Calculated properties

An Au dopant on a Cu site (AuCu) in SrCuGe (space group P4/nmm) (1 of 8 replaced) was studied in LDA (remark: doubtful: it includes the strain energy of another functional's geometry), where its substitution energy E_sub equals -0.40 eV.
Within MACE-MPA-0 (machine-learned potential), a Pt dopant on a Ta site (PtTa) (site 1 of 2) in 4Hb-tantalum disulfide (1 of 12 replaced) (remark: doubtful: it includes the strain energy of another functional's geometry) is found to have a substitution energy E_sub of 2.90 eV.
Within PBEsol, a Se dopant on an O site (SeO) in anti-ThCr2Si2-type La2BiO2 (1 of 10 replaced) is found to have a substitution energy E_sub of 5.42 eV.
Within HSE06+D3(BJ), a vanadium dopant on a Hf site (next to 4 S, 1 Se and 1 Te) in Hf5S6Se2Te2 (space group Cm) (1 of 10 replaced) (remark: doubtful) is found to have a substitution energy E_sub of 2.00 eV.
A Cd dopant on a Mg site (CdMg) (site 2 of 2) in Mg4ScSe5 (space group I4/mmm) (1 of 20 replaced) was studied in SevenNet-0 (machine-learned potential), where its substitution energy E_sub equals 1.42 eV.
A La dopant on a Ca site (LaCa) in Cs2Ca2PAs (space group P4mm) (1 of 8 replaced) was studied in PET-OMat-S+D3(BJ) (machine-learned potential), where its substitution energy E_sub equals 0.42 eV.
A Zn dopant on a Ga site (ZnGa) in Sc2Ir3Ga (space group P-3m1) (1 of 6 replaced) was studied in r2SCAN+SOC (remark: doubtful: it includes the strain energy of another functional's geometry), where its substitution energy E_sub equals 0.50 eV.
Within optB88-vdW, Zr substituting for Ca (12-fold site) in Ca3Zn2Ga9 (space group C2/m) (1 in 6) (remark: doubtful: it includes the strain energy of another functional's geometry) is found to have a substitution energy E_sub of 0.98 eV.
Within AM05, B substituting for Si (site 4 of 8) in GeSi2 (space group Pm) (1 in 16) (remark: doubtful: it includes the strain energy of another functional's geometry) is found to have a substitution energy E_sub of 0.89 eV.
Within r2SCAN, a Ni dopant on an Ir site (NiIr) in IrPtSn4 (space group P4/mmm) (1 of 4 replaced) is found to have a substitution energy E_sub of 0.81 eV.
A Pb dopant on an In site (PbIn) (site 2 of 2) in Y2ScIn3Se6 (space group C2/m) (1 of 12 replaced) was studied in r2SCAN, where its substitution energy E_sub equals 0.98 eV.
Within PBEsol, a P dopant on a S site (PS) (site 2 of 2) in CsScS2 (space group R3m) (1 of 14 replaced) is found to have a substitution energy E_sub of 3.21 eV.
Within r2SCAN+rVV10, a Cu dopant on a Pt site (CuPt) in Ru2PtGa4 (space group I4/mmm) (1 of 4 replaced) is found to have a substitution energy E_sub of 1.04 eV.
Within HSE06, Al substituting for Ga in Ga4NPAs2 (space group I-42m) (1 in 16) (remark: doubtful: it includes the strain energy of another functional's geometry) is found to have a substitution energy E_sub of -0.72 eV.
Within SevenNet-0 (machine-learned potential), an As dopant on an O site (AsO) in anatase titanium dioxide (space group I4_1/amd) (1 of 20 replaced) is found to have a substitution energy E_sub of 7.09 eV.
A Se dopant on an O site (SeO) (site 3 of 4) in Ba2WO5 (space group Pnma) (1 of 20 replaced) was studied in r2SCAN+D3(BJ)-ATM, where its substitution energy E_sub equals 4.06 eV.